SrNiF₆ [R3̄m, rhombohedral] | r2SCAN | modulus of rigidity (G): 30 GPa | Young's modulus of elasticity: 77 GPa
Ca₂GeSiN₄ [Pc, monoclinic] | r2SCAN | ΔEf: -1.10 eV atom⁻¹